Q: What does GGA-PBEsol give for MgGa2SnN4 (space group I-42m) (remark: doubtful)?
A: The ⟨ε_∞⟩ is 6.417 and the mean long-wavelength refractive index is 2.533.

Q: What does GGA-PBEsol give for Hg4BeS4Se (space group R3m, rhombohedral)?
A: The bulk modulus B is 61 GPa.

Task: estimate the r²SCAN result for anti-Ruddlesden-Popper Sr4Sb2O.
Answer: elastic-constant Debye temperature T_D 269.3 K

Task: estimate the GGA-PBEsol result for Co4Pt5 (space group I4/mmm) (remark: without LO-TO splitting).
Answer: maximum zone-center phonon frequency (no LO-TO splitting) 226 cm^-1

Q: What does GW (G0W0 from r2SCAN) give for Mg5CdS6 (space group C2/m, monoclinic)?
A: The theoretical energy band gap is 3.52 eV.

Q: What does LDA give for InAl3AsSb3 (space group Amm2) (remark: doubtful: it includes the strain energy of another functional's geometry)?
A: The E_form is -0.21 eV per atom.

Task: estimate the GGA-PBEsol result for AuInSn (space group P6_3mc, hexagonal).
Answer: electron-phonon resistivity at 300 K 19.5 μΩ-cm

Q: What does rev-vdW-DF2 give for Al2S2IBr (space group Cm, monoclinic)?
A: The bulk modulus B is 15 GPa.